SCAN0 run on zinc aluminate spinel (Fd-3m), -2% (110) biaxial strain finished: theoretical band gap Eg = 7.20 eV